Simulation summary

GGA-PBEsol run on hydroxylated α-cristobalite SiO2(101) (single silanols, 4.9 OH/nm²), band of the bend of CH bonded to two C and Ru (the 3rd highest in wavenumber of 3 such; 5 modes per cell) at the reacting site before the step O-Ru(EtCp)* + N2H4 → O-Ru(NHNH2)* + EtCpH (earlier: Ru(EtCp)(dmpd) binds at O-H and loses dmpd as Hdmpd; dmpd = 2,4-dimethylpentadienyl), 1.6 nm² cell (remark: not checked against measurements; another conformer than in r2SCAN+rVV10; rough, from few k-points) finished: absolute IR intensity A per cell (E ∥ surface, both directions summed) = 170 km/mol
GGA-PBEsol run on OH-terminated amorphous InGaZnO4 (6.9 OH nm⁻²), band of the O-H stretch of hydrogen-bonded OH bonded to Ga (one mode per cell) at the reacting site after the step O-SnMe3* + H2O → O-SnMe2(OH)* + CH4 (earlier: SnMe4 binds at O-H and loses Me as CH4), 1.2 nm² cell (remark: not checked against measurements; one small patch, and a learned potential made the glass; another conformer than in r2SCAN+rVV10; the product may have lower forms; rough, from few k-points) finished: absolute IR intensity A per cell (E ∥ surface, both directions summed) = 1400 km/mol
GGA-PBEsol run on H-terminated Si(110) (apart from the reaction site), band of the Si-H stretch of SiH bonded to three Si (2 modes per cell) beside the reacting site before the step PH3(g) → PH2* + H* (at two bonded surface atoms (bare Si and bare Si)), 1.3 nm² cell (remark: not checked against measurements) finished: infrared intensity per cell for polarization perpendicular to the surface = 16 km/mol
rev-vdW-DF2 run on β-Si3N4(0001) with 6.0 NH2 and 6.0 NH per nm², band of the scissor of NH2 bonded to Hf and Si (one mode per cell) at the reacting site after the step N-Hf(NH2)(NMe2)2* + NH3 → N-Hf(NH2)2(NMe2)* + HNMe2 (earlier: Hf(NMe2)4 binds at N-H and loses NMe2 as HNMe2, then NH3 replaces the grafted group's NMe2 with NH2, releasing HNMe2), 1.5 nm² cell (remark: not checked against measurements; the product may have lower forms) finished: infrared intensity per cell for polarization perpendicular to the surface = 2.7 km/mol